First-principles data

[AuBr(H2O)3]2+ in water, square planar, singlet
functional: B3LYP-D4/C-PCM with 12 explicit outer waters
mean Au–Br bond distance: 2.427 Å
average Au–Ow bond distance: 2.022 Å
number of solute–H···OH₂ hydrogen bonds to the outer waters: 6
no. of H-bonds accepted from outer H₂O: 0.00